Formula  Space group  Theory  Result
KAuSe2O8  P-1  r²SCAN  theoretical minimum direct energy gap 2.588 eV
MgIn2Se2S2  C2  GGA-PBEsol  volume 26.2 A^3/atom